r2SCAN+rVV10 run on vitreous Si2N2O, reaction Si-N + HF → Si-F + H-N of one molecule with one Si-N bond, one reaction site chosen for its low-lying saddle point, scissile bond 1.73 Å, target Si with a first shell of 3 O and 1 N, leaving N shared by 3 Si at 116° and 123° to the scissile bond (remark: a learned potential made the glass; other bonds change too; the highest of 2 saddles; the attacked bond doesn't fully break) finished: zero-point energy (ZPE) contribution to the transition state energy, referenced to the isolated molecule and the empty glass = -0.02 eV
r2SCAN+rVV10 run on vitreous HfSiO4, reaction Hf-O + HCl → Hf-Cl + H-O of one molecule with one Hf-O bond, for one 2.11 Å Hf–O linkage taken as typical, its attacked Hf having 6 bonds to O and its outgoing O having 1 to Si and 2 to Hf, at 92° and 135° to the linkage (remark: a learned potential made the glass; the attacked bond doesn't fully break) finished: zero-point energy (ZPE) contribution to the transition state energy, referenced to the isolated molecule and the empty glass = 0.06 eV
r2SCAN+rVV10 run on amorphous Si42C10O64 cell representing H-free SiOC with 9 at.% C, reaction Si-O + NH3 → Si-NH2 + H-O of one molecule with one Si-O bond, at a typical Si–O–Si linkage of 129°, breaking bond 1.61 Å, target Si bonded to 4 O, leaving O to 2 Si (remark: the glass is a bond-switching model; the attacked bond doesn't fully break) finished: zero-point energy (ZPE) contribution to the transition state energy, referenced to the isolated molecule and the empty glass = 0.01 eV, zero-point energy correction to the reaction energy (relative to the free gas and the empty glass) = 0.10 eV
r2SCAN+rVV10 run on hydrogenated a-SiCN containing 39 atom % H (Si36N22C28H54 supercell), reaction Si-CH3 + HF → Si-F + CH4 of one molecule with one Si-CH3 bond, at one 1.87 Å Si–C linkage selected for a low-energy saddle point, target Si bonded to 2 N and 2 C, leaving C to 3 H and 1 Si, with Si–C–X angles of 110°, 111° and 113° (remark: the glass is a bond-switching model; other bonds change too) finished: zero-point energy (ZPE) contribution to the transition state energy, referenced to the isolated molecule and the empty glass = 0.01 eV
r2SCAN+rVV10 run on low-density a-SiO2, reaction Si-O + HF → Si-F + H-O of one molecule with one Si-O bond, at a typical Si–O–Si linkage of 146°, breaking bond 1.61 Å, target Si bonded to 4 O, leaving O to 2 Si (remark: the glass is a bond-switching model; the attacked bond doesn't fully break) finished: zero-point energy (ZPE) contribution to the transition state energy, referenced to the isolated molecule and the empty glass = 0.01 eV, zero-point energy correction to the reaction energy (relative to the free gas and the empty glass) = 0.11 eV
r2SCAN+rVV10 run on clean Si(001)-2×1 with a single As atom at the nearest non-bonded equivalent surface site, reaction AsH3(g) → AsH2* + H* (dissociative adsorption) at the two atoms of one dimer (bare Si and bare Si), 2.36 nm² surface cell finished: zero-point energy correction to the transition-state energy relative to the separated reactants = -0.01 eV, zero-point vibrational energy (ZPVE) correction to the reaction energy of the product relative to the separated reactants = 0.06 eV
r2SCAN+rVV10 run on dimer-reconstructed Si(100)-(2×1) surface with each dimer atom capped by one Cl, etch step (*Si)2SiCl2 + Cl(g) → (*Si)SiCl3 + *Si• (Cl• breaking the Si-Si back bond; once the site has reacted with 1 Cl2), 1.18 nm² surface cell (remark: includes the strain of a crowded layer; the saddle may be that of another motion; without the halogen atom's spin-orbit coupling) finished: zero-point energy correction to the transition-state energy, relative to the separated reactants = 0.01 eV
r2SCAN+rVV10 run on amorphous GeS2, reaction Ge-S + H2O → Ge-OH + H-S of one molecule with one Ge-S bond, at one 2.15 Å bond picked for a low transition state, with the attacked Ge bonded to 3 S, and the leaving S to 2 Ge at an angle of 105° to the bond (remark: a learned potential made the glass; the attacked bond doesn't fully break) finished: zero-point energy (ZPE) contribution to the transition state energy, referenced to the isolated molecule and the empty glass = -0.06 eV, zero-point energy correction to the reaction energy (relative to the free gas and the empty glass) = 0.01 eV
r2SCAN+rVV10 run on vitreous AlN, reaction Al-N + NH3 → Al-NH2 + H-N of one molecule with one Al-N bond, at one 1.86 Å bond chosen for a low-lying TS, where the attacked Al has 4 N neighbors and the leaving N has 4 Al, at 86°, 107° and 162° to the bond (remark: a learned potential made the glass; other bonds change too; the attacked bond doesn't fully break) finished: zero-point energy (ZPE) contribution to the transition state energy, referenced to the isolated molecule and the empty glass = -0.01 eV, zero-point energy correction to the reaction energy (relative to the free gas and the empty glass) = 0.10 eV
r2SCAN+rVV10 run on organosilicate glass (SiCOH) with one methyl group to three Si (modelled as Si30C10O55H30), reaction Si-CH3 + H2 → Si-H + CH4 of one molecule with one Si-CH3 bond, at one 1.83 Å bond picked as typical, with the attacked Si bonded to 3 O and 1 C, and the leaving C to 3 H and 1 Si at angles of 109°, 111° and 113° to the bond (remark: the glass is a bond-switching model; other bonds change too) finished: zero-point energy (ZPE) contribution to the transition state energy, referenced to the isolated molecule and the empty glass = 0.14 eV
r2SCAN+rVV10 run on a-HfO2 with a surface OH coverage of 6.7 per nm², reaction C6H13S* + H2O → HexSH + OH* at a full inhibitor layer of hexanethiol (bound by HexSH + OH* → C6H13S* + H2O; 4.2 per nm²), 1.19 nm² supercell (remark: one patch of a glass that a learned potential made) finished: zero-point energy correction to the transition-state energy relative to the separated reactants = -0.04 eV
r2SCAN+rVV10 run on Si32P4O74 model of phosphosilicate glass with one phosphorus atom per eight silicon atoms, reaction P-O + HCl → P-Cl + H-O of one molecule with one P-O bond, for cleavage of an individual 1.58 Å P–O bond chosen for a low-lying transition state, target P bearing 4 O, departing O shared by 1 P and 1 Si, bridging angle 137° (remark: the glass is a bond-switching model; other bonds change too; the highest of 2 saddles) finished: zero-point energy (ZPE) contribution to the transition state energy, referenced to the isolated molecule and the empty glass = 0.11 eV